* gas-phase dissociation RhMeF⁺ → RhF + CH3⁺: ωB97M-V//ωB97X-D3(BJ) (remark: not checked against measurements) dissociation energy at 0 K 2.88 eV
* removal of one neutral bromine atom from ReBr3⁺ in vacuum to leave ReBr2⁺: ωB97M-V//ωB97X-D3(BJ) (remark: not checked against measurements) dissociation energy at 0 K 3.28 eV
* the gas-phase dissociation ZnEt(NiPr2)⁻ → ZnEt⁻ + NiPr2: ωB97M-V//ωB97X-D3(BJ) (remark: not checked against measurements; the ion is at best metastable) dissociation energy at 0 K 1.85 eV
* anion dissociation (TaOF2⁻ → TaOF⁻ + F, gas phase): ωB97M-V//ωB97X-D3(BJ) (remark: not checked against measurements) dissociation energy at 0 K 6.82 eV
* Sn(OH)2 + F⁺ dissociation channel of isolated SnF(OH)2⁺: ωB97M-V//ωB97X-D3(BJ) (remark: not checked against measurements) dissociation energy at 0 K 11.61 eV
* the gas-phase dissociation Hf(NMe2)2(OH)⁻ → Hf(NMe2)(OH) + NMe2⁻: ωB97M-V//ωB97X-D3(BJ) (remark: not checked against measurements) dissociation energy at 0 K 3.42 eV
* gas-phase dissociation Cu(nacnac)(CO)⁺ → Cu(nacnac) + CO⁺, nacnac: N,N'-dimethyl-2,4-pentanediiminato: ωB97M-V//ωB97X-D3(BJ) (remark: not checked against measurements) dissociation energy at 0 K 8.84 eV
* gas-phase dissociation Te(iPr)Cl⁺ → TeCl⁺ + iPr: ωB97M-V//ωB97X-D3(BJ) (remark: not checked against measurements) dissociation energy at 0 K 2.88 eV
* gas-phase dissociation SeH(SMe)⁻ → SeH⁻ + SMe: ωB97M-V//ωB97X-D3(BJ) (remark: not checked against measurements) dissociation energy at 0 K 0.85 eV
* gas-phase cleavage of RuCl(CO)⁺ into RuCl and CO with charge retention on CO: ωB97M-V//ωB97X-D3(BJ) (remark: not checked against measurements) dissociation energy at 0 K 7.30 eV
* the gas-phase dissociation Si(nBu)F3⁻ → SiF3 + nBu⁻: ωB97M-V//ωB97X-D3(BJ) (remark: not checked against measurements; the ion is at best metastable; a dipole-bound anion wouldn't show in this basis) dissociation energy at 0 K 3.38 eV
* the gas-phase dissociation GeH(NMe2)⁻ → GeH + NMe2⁻: ωB97M-V//ωB97X-D3(BJ) (remark: not checked against measurements) dissociation energy at 0 K 3.03 eV
* WH2 + Cl⁺ dissociation channel of isolated WH2Cl⁺: ωB97M-V//ωB97X-D3(BJ) (remark: not checked against measurements) dissociation energy at 0 K 9.07 eV
* gas-phase dissociation Se(OMe)2⁻ → Se(OMe) + OCH3⁻: ωB97M-V//ωB97X-D3(BJ) (remark: not checked against measurements) dissociation energy at 0 K 1.65 eV
* gas-phase dissociation InMe(OH)⁻ → In(OH) + CH3⁻: ωB97M-V//ωB97X-D3(BJ) (remark: not checked against measurements) dissociation energy at 0 K 2.26 eV
* gas-phase dissociation Zr(NEtMe)3⁻ → Zr(NEtMe)2⁻ + NEtMe: ωB97M-V//ωB97X-D3(BJ) (remark: not checked against measurements; more diffuse functions might bind the anion more) dissociation energy at 0 K 3.54 eV